compound & symmetry & system & theory & theoretical VBM–CBM gap [eV] \\
\hline
Zn4S3Se & P-4m2 & at 16 GPa & r²SCAN+D4+SOC & 2.92 \\